crystal; case; functional; remark; result
non-crystalline In-Ga oxide of metal composition In:Ga = 3:1; "In atom (bonded to 4 O; to 5 O without the defect; 2.47 Å from the defect) at an O vacancy (charge +2; the missing O was bonded to 2 In and 1 Ga; nearest metals In at 2.5 Å, In at 2.6 Å, Ga at 2.9 Å, Ga at 3.1 Å and In at 3.5 Å)"; HSE06 on r2SCAN geometries; "such values missed their lab check, which had only other elements; a learned potential made the glass"; QCC C_Q for In-115 -284 MHz
a-InGaZnO4 cooled at a rate of 270 × 10¹² K/s; In atom (bonded to 5 O at 2.06 to 2.22 Å), quenched sample no. 8, free of defects; LAK on r2SCAN geometries; "such values missed their lab check, which had only other elements; a learned potential made the glass"; QCC C_Q for In-115 -213 MHz
a-InGaZnO (In:Ga:Zn = 4:1:1); "In atom (bonded to 5 O; to 6 O without the defect; 2.36 Å from the defect) at an O vacancy (charge +2; the missing O was bonded to 3 In and 1 Zn; nearest metals In at 2.4 Å, In at 2.4 Å, In at 2.5 Å, Zn at 2.5 Å and Zn at 3.2 Å)"; r2SCAN; "such values missed their lab check, which had only other elements; a learned potential made the glass"; "QCC C_Q for In-115 281 MHz; quadrupole asymmetry parameter η 0.64"
amorphous In-Ga-Zn oxide (In:Ga:Zn = 4:2:3); "In atom (bonded to 6 O; 2.70 Å from the defect) at interstitial H (charge +1; as a hydroxyl; nearest metals Zn at 2.4 Å, In at 2.4 Å, In at 2.7 Å, In at 2.8 Å and In at 3.0 Å)"; LAK on r2SCAN geometries; "such values missed their lab check, which had only other elements; a learned potential made the glass; the sign means little, as η is near 1"; QCC C_Q for In-115 -196 MHz